Computed values

r2SCAN+D3(BJ)-ATM predicts that triclinic C4H6N4O3Se2 (space group P-1, #2) (remark: doubtful) has a hole mass (harmonic mean over directions) of 6.056 m_e.
r²SCAN predicts that a sheet of Hg6TeS3Se2 (+0.8% biaxial strain in its plane) has a hole mass (harmonic mean over directions) of 0.274 m_e, an energy relative to the unstrained cell of 0.429 meV/atom and a mean in-plane stress, positive in tension of 0.329 N/m.
r²SCAN predicts that rhombohedral ordered Sn2.5Si0.5N4 (space group R-3m, #166) (on the lattice of Sn5GeN8) has a hole mass (harmonic mean over directions) of 0.805 m_e.
TM predicts that AgGeSeF (space group P4/nmm) (remark: doubtful: the cell isn't fully relaxed) has a hole mass (harmonic mean over directions) of 0.326 m_e.
WC predicts that cubic K3SeF (space group Pm-3m, #221) has a hole mass (harmonic mean over directions) of 0.816 m_e.
HSE12 predicts that rhombohedral CsRb3Gd4O8 (space group R-3m, #166) has a hole mass (harmonic mean over directions) of 0.979 m_e, a shear modulus (Hill average) of 46.08 GPa, a Young's modulus (Hill average) of 116.7 GPa, an elastic constant C11 of 185.6 GPa, an elastic constant C12 of 54.99 GPa and an elastic constant C13 of 33.41 GPa.
r2SCAN+rVV10 predicts that triclinic C8H12N4 (space group P-1, #2) (remark: doubtful) has a hole mass (harmonic mean over directions) of 7.554 m_e.
PBEsol predicts that orthorhombic CsRbAg2SSe (space group Amm2, #38) (remark: doubtful) has a hole mass (harmonic mean over directions) of 1.233 m_e.
mTASK predicts that monoclinic C9H4IN3S2 (space group P21/c, #14) has a hole mass (harmonic mean over directions) of 7.521 m_e.
PBEsol predicts that a sheet of SnS2 (+1.2% biaxial strain in its plane) has a hole mass (harmonic mean over directions) of 0.466 m_e, an energy relative to the unstrained cell of 2.945 meV/atom and a mean in-plane stress, positive in tension of 1.048 N/m.
r2SCAN+rVV10 gives tetragonal CO2 (space group P42/mnm, #136) (at 4 GPa) (remark: doubtful) a hole mass (harmonic mean over directions) of 1.975 m_e.
rSCAN gives monoclinic CaGeCl4 (space group C2/m, #12) (on the lattice of CaSnCl4) a hole mass (harmonic mean over directions) of 1.345 m_e.
r²SCAN predicts that tetragonal Ca2MoO5 (space group I4mm, #107) (remark: doubtful) has a hole mass (harmonic mean over directions) of 2.443 m_e.
EV93 gives trigonal Mg2Hg3ZnS6 (space group P3m1, #156) (at 0.5 GPa) a hole mass (harmonic mean over directions) of 0.473 m_e.
r²SCAN gives rhombohedral CdAl4Sb4Se (space group R3m, #160) (+2.4% uniaxial strain along [11-20]) a hole mass (harmonic mean over directions) of 0.220 m_e, an energy relative to the unstrained cell of 3.884 meV/atom and a uniaxial stress, positive in tension of 1.768 GPa.
HSE06 gives triclinic CuFeCl3Br (space group P1, #1) (remark: doubtful) a hole mass (harmonic mean over directions) of 7.574 m_e.
PBEsol predicts that tetragonal Cs2HfF4I2 (space group I4/mmm, #139) (remark: doubtful) has a hole mass (harmonic mean over directions) of 3.874 m_e and a Poisson's ratio (Hill average) of 0.368.
LDA+U predicts that monoclinic TiGeO4 (space group Cm, #8) has a hole mass (harmonic mean over directions) of 4.441 m_e.
r2SCAN+D4+SOC gives monoclinic C13H10N4Te5 (space group C2, #5) (+1.5% biaxial strain in the (010) plane) a hole mass (harmonic mean over directions) of 1.284 m_e.
HSE06 gives monoclinic Ga2Si2S7 (space group C2/m, #12) (remark: doubtful) a hole mass (harmonic mean over directions) of 1.581 m_e.
r2SCAN+D3(BJ) predicts that trigonal ZrMo2O8 (space group P-3m1, #164) (+2% uniaxial strain along [1-100], other dimensions held) (remark: doubtful) has a hole mass (harmonic mean over directions) of 2.944 m_e.
PBEsol predicts that triclinic In2SnS5 (space group P1, #1) has a hole mass (harmonic mean over directions) of 0.606 m_e.
r2SCAN+rVV10 gives monoclinic CaOF (space group C2/m, #12) (+2.4% biaxial strain in the (001) plane) (remark: doubtful) a hole mass (harmonic mean over directions) of 7.614 m_e.
PBEsol gives pseudowollastonite-type SrSiO3 (-0.5% biaxial strain in the (010) plane) (remark: doubtful) a hole mass (harmonic mean over directions) of 3.956 m_e.